When Ni3Zn in C2/m is calculated with r2SCAN, the average Bader volume of Ni is 11.1 Å³ and the average Bader volume of Zn is 10.7 Å³.